We ran r²SCAN+D3(BJ) on Al5 Ga3 N8 in Pm, no. 6 (Pm order with 58% unlike pairs) (remark: doubtful: it includes the strain energy of another functional's geometry) and found that its energy relative to the Pm ordering with 50% unlike pairs is -4.240 meV atom⁻¹.